| Compound | Symmetry | Case | Theory | Remark | Result |
|---|---|---|---|---|---|
| gaseous HOF | - | name: hypofluorous acid | G0W0@ωB97X-D3(BJ)//ωB97X-D3(BJ) | not checked against measurements | BE of occupied level 6 (levels counted from the highest, degeneracies grouped) 31.6 eV; BE of occupied level 7 (levels counted from the highest, degeneracies grouped) 39.7 eV |
| α-cristobalite SiO2(101) with a single-silanol density of 4.9 nm⁻² | - | those unreacted O-H bonds that were held in place (7 per cell) around the step O-MoCl4* + AlEt3 → O-MoEtCl3* + AlEt2Cl (earlier: MoCl5 binds at O-H and loses Cl as HCl), 1.6 nm² cell | finite-field PBEsol | not checked against measurements; another conformer than in r2SCAN+rVV10; each bond is taken as a local mode | pre-reaction IR intensity summed over their stretching modes, with the field perpendicular to the surface 323 km/mol |
| self-trapped holes (a peroxide at charge +2) in amorphous In-Ga-Zn oxide (In:Ga:Zn = 2:3:1) | - | on atoms within a few Å of an O site at the top of the valence band, originally bonded to Ga at 1.86 Å, Zn at 1.88 Å, In at 2.06 Å | HSE06 (relaxed in HSE06) | a learned potential made the glass; not checked against measurements, and a related check on crystals missed; one site in one model; a lower form of another sort isn't counted | effective correlation energy U_eff -0.82 eV |
| (0001) face of AlN with three quarters of its outermost aluminum atoms bound to NH2 and the remainder to NH3 | - | surface N atom (bonded to 2 H and Al, and to Al of the adsorbate; accepting an H bond from N, donating 2 H bonds to N; 0.1 Å above the adsorbate-free surface's top heavy atom) beside intact adsorbed AlEt3, coverage 1.00 per nm² | r2SCAN on r2SCAN+rVV10 geometries | the slab has an unscreened polarization field | net Bader charge of the nitrogen atom in the ground state -1.76 e; Bader charge of N with the core hole (hole charge included) -1.52 e |
| polar orthorhombic (Pca21) Hf0.5Zr0.5O2 with Ta on 12.5% of the cation sites and N on 6.25% of the anion sites | - | stress-free, one quasi-random Hf14Zr14Ta4O60N4 cell | r2SCAN+rVV10 | - | mass density 8.617 g/cc; effective polar phonon frequency ω_eff 311 1/cm |
| amorphous InGaZnO4 generated with a cooling rate of 270 K/ps | - | random O atom, defect-free | LAK with a full core hole on r2SCAN geometries | such values missed their lab check; a learned potential made the glass | O K-edge centroid scatter (1σ, 64 sites) 0.25 eV; O K-edge XAS centroid (528–548 eV, 1 eV broadening, calibrated to the measured ZnO peak), averaged over the 3 sites bonded to 2 Ga and 1 Zn 538.60 eV; O K-edge NEXAFS centroid position (528 to 548 eV, broadened by 1 eV, energy axis calibrated on the experimental ZnO peak, mean of the 4 absorbing sites with a first coordination shell of 3 Ga) 538.70 eV; O K-edge XAS centroid (528–548 eV, 1 eV broadening, calibrated to the measured ZnO peak), averaged over the 8 sites bonded to 2 In and 1 Ga 538.40 eV; center of gravity of the O K-edge absorption from 528 to 548 eV (mean of the 3 sites coordinated to 2 In, 1 Ga and 1 Zn, with 1 eV broadening, energy scale calibrated to the measured ZnO peak) 538.32 eV; O K-edge XAS centroid (528–548 eV, 1 eV broadening, calibrated to the measured ZnO peak), averaged over the 3 sites bonded to 2 In and 2 Zn 538.30 eV |
| antipolar ZrO2 (orthorhombic, Pbca, No. 61) with site occupancies of 12.5% Gd (cation) and 6.25% F (anion) | - | stress-free, one quasi-random Zr28Gd4O60F4 cell | r2SCAN | not checked against measurements | energy relative to the polar o-phase (Pca2_1) -7.4 meV per formula unit |
| ordered Hf0.5Zr0.5O2 | Pc | sulfur-on-oxygen substitution, on the O site with 2 Hf + 1 Zr neighbours at a mean 2.11 Å, net spin 1 μB at charge +3 and 0 μB at charge +2, in a metastable form at charge +2 | HISS | one charge is never the lowest (negative U); the carrier changes its orbital on the way; the host also self-traps holes; from an extrapolated curve; such barriers missed their lab check, and real ones can be far lower | classical barrier for hole capture at charge state +2 (configuration-coordinate diagram) 0.00 eV |
| the gas-phase protolysis Sb(N(CH3)2)3 + HCOOH → Sb(N(CH3)2)2(HCOO) + HN(CH3)2 | - | - | ωB97X-D3(BJ) | - | ΔS_rxn at 298 K and 1 bar 7.7 J/(mol K); ΔZPVE from reactants to products 2.4 kJ mol⁻¹ |
| amorphous In-Ga-Zn-O (In:Ga:Zn = 1:2:1) | - | Zn atom (with a share of the trapped electrons; neighbours O at 1.97, 2.05 and 2.08 Å; nearest metal Ga at 2.48 Å; 2.02 Å from the defect) at an O vacancy (charge 0; the missing O was bonded to 2 Ga and 2 Zn; nearest metals Ga at 1.3 Å, Zn at 1.8 Å, Zn at 2.0 Å, Ga at 2.4 Å and Ga at 3.2 Å) | LAK ΔSCF on r2SCAN geometries | not checked against measurements; a learned potential made the glass; includes a lasting rearrangement of the glass | Zn 2p BE shift vs. mean Zn BE of the defect-free film 0.36 eV |
| amorphous In-Ga oxide (In:Ga = 1:2) | - | O atom (bonded to 1 In and 2 Ga; 3.23 Å from the defect) (the lower in coupling of 2 such) at an O vacancy (charge 0; the missing O was bonded to 3 Ga; nearest metals Ga at 1.5 Å, Ga at 1.6 Å, Ga at 2.6 Å, In at 3.1 Å and Ga at 3.4 Å) | LAK on r2SCAN geometries | such values missed their lab check; a learned potential made the glass | ¹⁷O quadrupole coupling C_Q (eQV_zz/h) 4.12 MHz |
| reaction AlClI* → AlCl* + I* on Al-terminated D023-ZrAl3(110) | - | - | rev-vdW-DF2 | - | TS Al···I distance (bond cleavage) 3.03 Å; ν_imag of the transition state (magnitude, slab frozen) 30 1/cm; net charge on the adsorbate at the saddle point (Bader partitioning) -0.76 e; zero-point vibrational energy correction to the forward reaction barrier -0.01 eV |
| the aqueous equilibrium [Ru(CH3N5)2(OH)2(H2O)2]⁺ ⇌ [Ru(CH2N5)(CH3N5)(OH)2(H2O)2] + H⁺ | - | ligand, in any protonation state: 5-aminotetrazolate | LC-ωPBE-D3(BJ)/SMD//B3LYP-D4 with no outer waters and a literature proton hydration energy | the same calculation in ωB97M-V/SMD missed its lab check; the method's mean absolute error on like measurements is 4.1 log units | acid dissociation constant (pKa) at 25 °C 7.5 |
| monoclinic zirconium oxide | P21/c | palladium-on-zirconium substitution, charge -3, spin 1/2, about C1 symmetry, nucleus: Zr with 7 O at 1.96 to 2.31 Å, 3.69 Å from the atom with the most spin | HSE06 | not checked against measurements | ⁹¹Zr nuclear quadrupole coupling constant (NQCC) 25.0 MHz; η_EFG 0.87 |
| protolytic elimination of CH3OH from Hf(CH3O)4 + HI to form Hf(CH3O)3I in the gas phase | - | - | ωB97X-D3(BJ) | - | r_Hf–I (new bond in product 1) 2.72 Å; Mayer bond order of the new Hf-I bond in the first product 0.94; Hirshfeld atomic charge of hafnium in product 1 0.77 e; length of the new hydrogen–oxygen bond in the second reaction product 0.96 Å; second-product Mayer bond order for the newly created H–O bond 0.98 |
| TiN(100) partially O-substituted on the N sublattice at 2.8 per nm², initially bare | - | recoil ejection of TiO from the surface, kick along the outward normal to the group TiO as a whole with ligands that it shared with its neighbours, which has 3 Ti-N, 1 Ti-O and 4 O-Ti bonds to the surface and whose Ti lies 0.22 Å below the highest atom, 0.71 nm² cell at 0 K | r2SCAN molecular dynamics | not checked against measurements | estimated outward kinetic energy E_k retained by TiO after ejection by a recoil of 11.07 eV 0.78 eV; estimated outward kinetic energy E_k retained by TiO after ejection by a recoil of 16.81 eV 6.57 eV |
| anatase TiO2 (I41/amd) doped with Zr on 6.25% of the Ti sites (1.8×10²¹ cm⁻³) | - | periodic array of neutral dopants, at the undoped r2SCAN lattice, no spin-orbit coupling | r2SCAN | not checked against measurements | CB group velocity divided by that of the pristine host, corrected for supercell folding and taken at the level one electron per impurity atom would reach 1.02; conduction-band unfolding weight at the nominal Fermi energy for one electron per impurity 93 %; Zr contribution to the conduction band at the energy reached by filling it with one electron per dopant 0.6 %; fraction of the conduction band on the replaced host atom prior to doping, at the filling level for one electron per dopant 6.0 % |
| aqueous cleavage of the Ge-O bond of Ge(GeH3)2(OH)-OGeH3 (a cluster model of germanium's native oxide) by HF with H3O⁺ | - | 3 further explicit waters, etchant at 1 mol/L, its parts already together, an alternative to the lowest path found, associative path | ωB97M-V/SMD//B3LYP-D4 | this method missed its lab check | maximum Gibbs energy rise from the reactants or any minimum to a later transition state at 25 °C 16.4 kJ mol⁻¹ |
| 4H-silicon carbide | - | pair made of a magnesium-on-silicon substitution and a phosphorus-on-silicon substitution, 4H polytype, charge -1, C1 symmetry, local vibrational mode: the highest of 2, mostly of atoms other than the defect's P | r2SCAN | may lie within the host's longitudinal optical band | fractional contribution to the mode kinetic energy from a C neighbour 1.74 Å away from the P of the defect 0.34; mode kinetic energy fraction on the larger contributor of 2 nearby C atoms 0.15; squared amplitude of the normalized mass-weighted eigenvector on a nearby C atom (smaller value of 2 such atoms) 0.07; mode kinetic energy fraction on the defect P 0.06 |
| hexagonal molybdenum phosphide | P-6m2 | free-standing (0001) slab, 1.11 nm thick,, 7 atomic layers, both faces Mo-terminated, with 5.5 Cl atoms/nm² adsorbed in an ordered layer on the top face | PBEsol on rescaled r2SCAN geometries | not checked against measurements; the adsorbed atoms are so close that they probably repel and overlap | surface binding energy per adsorbed Cl atom with respect to ½ Cl2 (negative if favourable, not ZPE-corrected) -3.26 eV |
| bare (111)-oriented nickel surface | - | ordered monolayer of the phosphonic acid C18H39O3P (R-PO(OH)2 → RPO3* + H2, R = octadecyl), 3.85 molecules per nm², 1 per cell | rev-vdW-DF2 | this kind of calculation missed its lab check; such tilts were far too large | tilt angle of the tails relative to the surface normal 46 degrees |
| a-In-Ga-O (cation ratio In:Ga = 1:5) | - | O atom (bonded to 3 Ga; 1.93 Å from the defect) at an O vacancy (charge +2; the missing O was bonded to 3 Ga; nearest metals Ga at 2.2 Å, Ga at 2.6 Å, Ga at 2.9 Å, Ga at 3.1 Å and Ga at 3.1 Å) | LAK on r2SCAN geometries | such values missed their lab check; a learned potential made the glass | ¹⁷O quadrupole coupling C_Q (eQV_zz/h) 5.00 MHz |
| t-phase Hf0.5Zr0.5O2 (P42/nmc) with 6.25% Er (cation-site basis) and 1.56% compensating O vacancies (O-site basis) | - | clamped to the polar phase's (111) plane at +2% biaxial strain, in its own lowest orientation, one quasi-random Hf15Zr15Er2O63 cell | LDA | the same calculation in r2SCAN+rVV10 missed its lab check; the tetragonal cell is distorted, and is tetragonal only on average | film energy relative to the polar orthorhombic phase (Pca2_1) film -1.8 meV per formula unit |
| bare buckled-dimer Ge(100)-p(2×2) surface | - | band of the rock of CH3 bonded to N (the highest in wavenumber of 4 such; one mode per cell) at the reacting site after the step SiMe3(NMe2) → SiMe3* + NMe2*, 1.3 nm² cell | PBEsol | not checked against measurements; the product may have lower forms | per-cell infrared absorption intensity for light polarized normal to the surface 1.3 km/mol |